Computed values

KNb3O9Rb2 (No. 156) by DFT-HSE06 (remark: doubtful) → hole effective mass (harmonic mean over directions) 1.722 m0
Al2S2Se (No. 12), 2D form, 4 monolayers by rVV10 → hole effective mass (harmonic mean over directions) 0.408 m0
GaIn3N5Sc (No. 160) by DFT-PBEsol → hole effective mass (harmonic mean over directions) 0.530 m0, arithmetic mean of the Voigt and Reuss shear moduli 53.78 GPa, modulus of elasticity (Hill average) 143.6 GPa, elastic stiffness coefficient c11 236.0 GPa, elastic stiffness coefficient c12 105.7 GPa
Ca2MgS3 (No. 164) by DFT-PBEsol → hole effective mass (harmonic mean over directions) 0.502 m0, arithmetic mean of the Voigt and Reuss shear moduli 42.49 GPa, modulus of elasticity (Hill average) 105.0 GPa, elastic stiffness coefficient c11 119.1 GPa, elastic stiffness coefficient c12 38.43 GPa
Ca5MnP4 (No. 8) by r2SCAN+rVV10 (remark: not the ground state; doubtful) → hole effective mass (harmonic mean over directions) 0.496 m0
Ti2GeO6 (C2/c) by DFT-PBEsol (remark: doubtful) → hole effective mass (harmonic mean over directions) 6.574 m0
Cs2H5N (No. 8) by DFT-PBEsol → hole effective mass (harmonic mean over directions) 1.105 m0, arithmetic mean of the Voigt and Reuss shear moduli 3.99 GPa, modulus of elasticity (Hill average) 10.53 GPa, Poisson's ratio νH in the Hill approximation 0.318, aggregate compressional wave velocity VP 2.218 km/s
BiGaO3 (No. 8) by HLE17 → hole effective mass (harmonic mean over directions) 1.352 m0
Pb4Sn4S4Te3Se (Cm) by DFT (LDA) (remark: doubtful) → hole effective mass (harmonic mean over directions) 0.135 m0
CuI (P-3m1), sheet, 1 layer by r2SCAN+D3(BJ) → hole effective mass (harmonic mean over directions) 0.577 m0
YNbO4 (P2/c) by EV93 → hole effective mass (harmonic mean over directions) 1.861 m0
HfPtS12Zr4 (No. 12) by rev-vdW-DF2 → hole effective mass (harmonic mean over directions) 0.880 m0, E_mix (ref. Zr2PtS6 and HfZr2S6, both P-31m) 4.836 meV per atom
Rb4KH5 (R-3m) by DFT-r2SCAN (remark: doubtful) → hole effective mass (harmonic mean over directions) 1.024 m0
In2Rb2SSe3 (No. 6) by AK13 (remark: doubtful) → hole effective mass (harmonic mean over directions) 1.153 m0
HgMg3O2S2 (No. 5) by TPSS (remark: doubtful) → hole effective mass (harmonic mean over directions) 3.332 m0
Cs4Pb2Cl4I3Br (Amm2) by DFT-PBEsol → hole effective mass (harmonic mean over directions) 0.419 m0, E_mix (ref. Cs2PbCl2Br2 and Cs2PbCl2I2, both I4/mmm) 1.493 meV per atom